r2SCAN+rVV10 run on Si(100)-(2×1):H with H–Si–Si–H dimers, C atom (in C5H9O2; bonded to 3 H and C; one of 2 alike) of reacted acetylacetone (enol) (turned into C5H9O2 (with H from the slab, on Si)), 0.85 nm⁻² coverage (remark: other products may be lower) finished: d(C–H) = 1.09 angstrom, r(C-C) = 1.52 angstrom, z − z(top heavy atom of the adsorbate-free surface) = 2.8 angstrom